Simulation summary

tetragonal Ru<sub>3</sub>CrV<sub>4</sub> (P4/mmm, no. 123) | DFT-PBEsol | ΔH<sub>f</sub>: -0.25 eV atom⁻¹
Nb8Fe (Fmmm), at 4 GPa | DFT-r2SCAN | a: 4.537 Å | unit-cell edge length b: 9.722 Å | c lattice constant: 13.66 Å | density: 8.810 g cm⁻³ | mean nearest-neighbour (NN) spacing: 2.725 Å
monoclinic lead(II) metasilicate (PbSiO<sub>3</sub>) (P2/c, no. 13) | DFT-PBEsol | static relative permittivity: 15.1
Ca2TeSe2 (I4/mmm), on the lattice of Ba2TeSe2 | DFT-HSE06 | calculated E<sub>gap</sub>: 1.14 eV
Fe7Pd (Pmmm) | DFT-PBEsol | V/N: 11.7 Å³ per atom
trigonal Hf<sub>5</sub>SSe<sub>9</sub> (P3m1, no. 156) | HSE06+D3(BJ) | calculated E<sub>gap</sub>: 1.14 eV
Ta7Mo (I4/mmm) | TM | V/N: 17.6 Å³ per atom
Cu3Ni3C2 (R32) | DFT-PBEsol | V/N: 10.1 Å³ per atom
monoclinic Ta<sub>5</sub>Zr<sub>3</sub>Si<sub>8</sub> (Pm, no. 6) | DFT-r2SCAN | density: 9.110 g cm⁻³ | mean nearest-neighbour (NN) spacing: 2.530 Å | a: 6.644 Å | unit-cell edge length b: 3.773 Å | c lattice constant: 10.20 Å | conventional-cell β: 90.34 deg
monoclinic Cu<sub>8</sub>AgNiPt<sub>2</sub> (P2/m, no. 10) | MACE-MPA-0 (machine-learned potential) | bulk modulus: 147 GPa
delta-oxovanadium(V) phosphate, +2% axial strain in the [001] direction | WC | energy relative to the unstrained structure: 2.600 meV per atom | uniaxial stress σ (positive in tension): 3.344 GPa
tetragonal SnLa<sub>3</sub>C<sub>2</sub> (I4/mmm, no. 139) | HSE12 | calculated E<sub>gap</sub>: 0.00 eV
AgGaS2 (R-3m) | rMS-RPBEl (remark: doubtful: it includes the strain energy of another functional's geometry) | ΔH<sub>f</sub>: -0.22 eV atom⁻¹ [experimental value: AgGaS2 (I-42d): formation enthalpy = -302.8 kJ/mol (298 K, EMF)]
NiTaF6 (P4/mmm), P4/mmm order with 33% unlike pairs | DFT-PBEsol | V/N: 15.9 Å³ per atom
tetragonal Al<sub>2</sub>Mo (I4/mmm, no. 139) | DFT-r2SCAN | V/N: 15.2 Å³ per atom
monoclinic HfH<sub>2</sub>Te<sub>2</sub> (C2/m, no. 12) | rev-vdW-DF2 | ΔH<sub>f</sub>: -0.46 eV atom⁻¹